DFT results

| compound | symmetry | case | theory | strain-induced change in total energy [meV/atom] | average in-plane stress (σxx + σyy)/2 (tensile > 0) [GPa] |
|---|---|---|---|---|---|
| ordered Mg0.5Hg0.5S | R-3m, no. 166 | +0.5% biaxial strain in the (0001) plane | WC | 0.287 | 0.381 |